Calculated properties

NaCa2EuF8 in I4/mmm, 151Eu Mössbauer spectrum
functional: r²SCAN
isomer shift against EuF3 (Eu): 1.7 mm/s